DFT results

amorphous InGaZnO4, O atom (bonded to 2 In and 1 Ga at 1.97 to 2.08 Å), defect-free, quenched sample 2 by DFT-r2SCAN (remark: such values missed their lab check; a learned potential made the glass) -> quadrupole coupling C_Q of ¹⁷O 3.50 MHz, field-gradient asymmetry η 0.49